Calculated properties

| formula | space group | case | method | remark | result |
|---|---|---|---|---|---|
| reaction Ni(Me-amd)* + H* → Ni* + HMe-amd* on Ni/Si-terminated NiSi(010) (axes b < a < c) | - | HMe-amd: N,N'-dimethylacetamidine, Me-amd: N,N'-dimethylacetamidinate | rev-vdW-DF2 | this method missed its lab check; the saddle is only one stage's, and another may be higher; DFT didn't follow the whole path | activation barrier from reactants adsorbed at infinite separation 1.23 eV |
| tetragonal PbTiO3 | P4mm | Sr on Ti's site | DD-RSH-CAM | - | charge-state transition level (0/-2) referenced to the VBM 0.61 eV; charge-state transition level (0/-2) under the CBM 3.25 eV |
| reaction AlH2(dmap)* → AlH(dmap)* + H* on Al-terminated NiAl(100) | - | dmap: 1-dimethylamino-2-propoxide | harmonic transition-state theory on optB88-vdW//rev-vdW-DF2 | the same calculation in rev-vdW-DF2 missed its lab check on barriers | log10 of the forward rate coefficient in s⁻¹ at 200 °C 8.2; log10 of the forward rate coefficient in s⁻¹ at 300 °C 9.1; log10 of the forward rate coefficient in s⁻¹ at 400 °C 9.7; base-10 logarithm of the per-site reverse rate constant in s⁻¹ at 300 °C and unit coverages 9.4; log10 of the reactive uptake coefficient per gas-surface collision at T = 300 °C 0.0 |
| CCHCHCHCC(ads) → CCCHCHCC(ads) + H(ads) on C54-TiSi2(131) (Si/Ti termination, a < b < c) | - | - | rev-vdW-DF2 | the surface itself rearranges; a much lower path may exist | C–H distance in the transition state, breaking bond 1.55 angstrom; ν_imag of the transition state (magnitude, slab frozen) 956 cm-1; total net Bader charge of the adsorbed species in the TS geometry -4.48 e; ZPE(TS) − ZPE(reactant state) -0.21 eV |
| clean Mo(110) | - | loss peak (mostly the C-H stretch of CH3 bonded to N; the higher in wavenumber of 2 such) in the infrared difference spectrum (after less before, reacting groups only, field normal to the surface, 20 cm-1 line width) of the step NMe2* → MeN=CH2* + H* (earlier: NMe2 is adsorbed alone), cell area 1.1 nm² | r²SCAN+rVV10 | such values missed their lab check in r2SCAN+rVV10; the product may have lower forms | harm. freq. 2981 cm-1 |
| CrSi2 | P6_222, no. 180 | C40, tension ∥ [10-10], all other σ_ij = 0 | r2SCAN | - | lowest phonon frequency at 12.5% tensile strain (small-supercell wavevectors, translational modes excluded, negative if imaginary) 3.16 THz |
| W | Im-3m, no. 229 | argon at an interstitial site, Ar dissolved from Ar gas into its most stable position, adjacent to 4 W | RPBE on rescaled r²SCAN geometries | not checked against measurements; the small cell strains the interstitial, raising its energy | solution energy E_sol excluding zero-point energy 15.24 eV; ΔE_sol (with r2SCAN ZPE correction) 15.32 eV |
| clean Ge(100) (p(2×2), buckled dimers) | - | one impact of a neutral 50 eV Ar atom, normal incidence, impact parameter 0.78 Å to Ge (3.0 Å below the top) and 1.28 Å to another Ge (4.4 Å below the top), slab at 0 K, depths below the host's highest atom, negative above it | r²SCAN molecular dynamics | one trajectory, not a mean | depth coordinate of the projectile at time 0.8 fs -2.27 angstrom; depth coordinate of the projectile at time 5 fs -1.62 angstrom; depth coordinate of the projectile at time 9.2 fs -0.97 angstrom; depth coordinate of the projectile at time 13.4 fs -0.32 angstrom; depth coordinate of the projectile at time 17.6 fs 0.33 angstrom; depth coordinate of the projectile at time 22 fs 0.98 angstrom |
| R-3c α-Ga2O3 with 1.56% Hf_Ga (Hf concentration 6.5×10²⁰ cm⁻³) | - | regularly spaced neutral dopants, constrained to the pristine r2SCAN cell, no SO coupling | TASK on r²SCAN geometries | the same calculation in HSE06 missed its lab check | c-axis optical effective mass of the undoped host at the same electron density in the rigid-band approximation 0.401 mₑ; in-plane (⊥ c) electron optical mass for the rigid-band host at equal carrier concentration 0.382 mₑ |
| H/Pd(111) penetration TS | - | H loading 15.1 atoms/nm² (9 per cell), one atom—the most weakly bound—between its preferred sites ≤ 2.15 Å and 2.15–4.3 Å deep, rest of the layer on the surface | rev-vdW-DF2 | - | maximal host-lattice displacement u_max produced jointly by all H atoms in the cell 0.12 angstrom; elastic energy stored in the cell's host lattice by all its hydrogen atoms 0.26 eV |
| monoclinic Ga2O3 | - | fluorine–iron defect pair (F_O–Fe_Ga), charge +1, spin 5/2, on the O site with 3 Ga at a mean 1.91 Å and the Ga site with 6 O at a mean 2.00 Å, about C1 symmetry, nucleus: O with 2 Ga at 1.84 to 1.96 Å and 1 Fe at 1.93 Å, 1.93 Å from the atom with the most spin | HSE06 | - | oxygen-17 hyperfine interaction tensor eigenvalue closest to zero -9.76 MHz; intermediate-magnitude principal value of the ¹⁷O hyperfine tensor -12.8 MHz; largest-magnitude principal value of the ¹⁷O hyperfine tensor -18.9 MHz; core contribution to the ¹⁷O Fermi contact term 3.95 MHz |
| monoclinic ZrO2 | - | niobium–silicon defect pair (Nb_Zr–Si_Zr), charge -1, spin 1, about C1 symmetry, nucleus: O with 3 Zr at 2.13 to 2.25 Å and 1 Nb at 2.21 Å, 2.21 Å from the atom with the most spin | r²SCAN on HSE06 geometries | - | ¹⁷O quadrupole coupling constant -0.94 MHz; spin density integrated over the atom's Voronoi cell 0.055 electrons |
| a-InGaZnO (In:Ga:Zn = 2:1:2) | - | Zn atom (bonded to 5 O; to 4 O without the defect; 2.50 Å from the defect) at interstitial H (charge -1; as a hydroxyl; nearest metals Zn at 2.5 Å, In at 2.7 Å, In at 2.8 Å, In at 3.0 Å and Zn at 3.1 Å) | LAK on r²SCAN geometries | such values missed their lab check; a learned potential made the glass; metals trap two of the electrons, and in HSE06 such forms are almost never as stable as charge +1; includes a lasting rearrangement of the glass | nuclear quadrupole coupling constant C_Q of ⁶⁷Zn -17.5 MHz |
| reaction between surface-bound ZnF and H that leaves Zn and HF adsorbed on the (111) plane of platinum | - | - | harmonic transition-state theory on rev-vdW-DF2 | this method missed its lab check on barriers; the path's real top is probably higher; only an estimate, as no saddle converged | lg(k_f/s⁻¹) at 200 °C, site-normalised, unit coverages 6.3; lg(k_f/s⁻¹) at 300 °C, site-normalised, unit coverages 7.9; lg(k_f/s⁻¹) at 400 °C, site-normalised, unit coverages 8.8; base-10 logarithm of the per-site reverse rate constant in s⁻¹ at 300 °C and unit coverages 13.0 |
| parallel bilayer of GaSe-type AlSe on GaSe sliding from AbbA BccB to AbbA CaaC stacking | - | bottom-up stacking notation, uppercase anions, strained into a commensurate 1×1 cell | LDA | not checked against measurements | lattice parameter 3.701 angstrom; electrostatic potential step change (top − bottom, in vacuum) 31.5 mV; switchable vertical polarization in 2D (half the absolute difference in areal dipole density between the two states) 0.139 pC/m; sliding barrier (out of AbbA CaaC stacking) 13.76 meV per unit cell; sliding barrier per area (out of AbbA CaaC stacking) 1.160 meV/Å²; sliding barrier (out of AbbA BccB stacking) 12.81 meV per unit cell |
| the reaction CH3N(CH2)CH2* → CH2NCH2* + CH3* on Al/Cu-terminated η2-CuAl(001) (axes b < c < a) | - | - | r²SCAN+rVV10//rev-vdW-DF2 | not checked against measurements | energy change of the surface reaction, each species adsorbed on its own -0.19 eV |
| parallel bilayer of GaSe-type InS on SnSe2 midway between AbC AbbA and AbC BccB stacking | - | bottom-up stacking notation, uppercase anions, strained into a commensurate 1×1 cell | rev-vdW-DF2 | not checked against measurements | ΔV (top vacuum − bottom vacuum) 15.7 mV |
| tetragonal SrTiO3 | - | titanium-site cobalt, charge -1, spin 2, about C1 symmetry, nucleus: O with 1 Ti at 1.87 Å, 1 Co at 2.01 Å and 4 Sr at 2.68 to 2.80 Å, 2.01 Å from the atom with the most spin, mean of 4 alike | r²SCAN on HSE06 geometries | the ground state is unsure; some of the distortion may be the host's own; in a test radical the isotropic part was over 25% off the all-electron value | isotropic ¹⁷O hyperfine constant A_iso -16.6 MHz; ¹⁷O anisotropic hfi parameter (A∥ − a)/2 -3.22 MHz |
| wurtzite GaN | P63mc | Al on Ga's site next to Fe on Ga's site, charge 0, spin 5/2, about C1 symmetry, nucleus: Ga with 4 N at 1.94 to 1.95 Å, 3.18 Å from the atom with the most spin, the lower in isotropic coupling's size of 2 such | r²SCAN on HSE06 geometries | - | nuclear quadrupole coupling constant (NQCC) of gallium-69 3.65 MHz; spin density integrated over the atom's Voronoi cell 0.010 electrons |
| cubic Y2O3 | Ia-3, no. 206 | germanium–germanium defect pair (Ge_Y–Ge_Y), charge +1, spin 1/2, on the Y site with 6 O at a mean 2.28 Å and the Y site with 6 O at a mean 2.28 Å, about C1 symmetry, nucleus: Y with 6 O at 2.22 to 2.48 Å, 3.69 Å from the atom with the most spin | HSE06 | this charge is never the stable one; the isotropic part lacks core polarization | ⁸⁹Y Fermi contact coupling a_iso -7.22 MHz; Y-89 axial HFCC b (A∥ = a_iso + 2b) -0.72 MHz |
| a-InGaZnO (In:Ga:Zn = 2:3:1) | - | O atom (bonded to 2 In and 1 Ga; 2.97 Å from the defect) at an O vacancy holding one H (charge -1; as H on metal; the missing O was bonded to 2 In and 2 Ga; nearest metals Ga at 1.8 Å, In at 2.4 Å, Ga at 2.5 Å, In at 3.1 Å and In at 3.3 Å) | LAK on r²SCAN geometries | such values missed their lab check; a learned potential made the glass; it may ionize in a larger cell; metals trap two of the electrons, and in HSE06 such forms are almost never as stable as charge +1 | ¹⁷O quadrupolar coupling constant C_Q 3.63 MHz |
| PtAl2 | Fm-3m, no. 225 | self-supporting film (orientation (100), thickness 0.49 nm), atomic layers: 3, termination: Al on both faces | r2SCAN | - | relaxed interlayer distance between layers 1 and 2 from the top 1.421 angstrom; relaxed interlayer distance between layers 2 and 3 from the top 1.421 angstrom |
| the reaction Si3H8* → SiH3SiHSiH3* + H* on Ni-terminated δ-Ni2Si(100) (axes b < a < c) precovered with 5.7 CO per nm² | - | 1.05 nm² cell | optB88-vdW//rev-vdW-DF2 | the same calculation in rev-vdW-DF2 missed its lab check on clean surfaces' barriers; the layer rearranges into a higher form than its reference, and a lower one may exist; it may split as it lands | E_a from the adsorbed reactant 0.41 eV |
| zinc-blende GaP | F-43m, no. 216 | oxygen–oxygen defect pair (O_P–O_P), charge -2, atom: Ga with 2 O at 1.97 to 1.99 Å and 2 P at 2.40 to 2.43 Å, 2.0 Å from the defect | HSE06 ΔSCF on r²SCAN geometries | such values missed their lab check, which had only other elements; one k-point can split like atoms by about 0.3 eV; it probably gave Ga-O's shift in GaAs the wrong sign | change in gallium 2p binding energy from its perfect-crystal value -0.34 eV |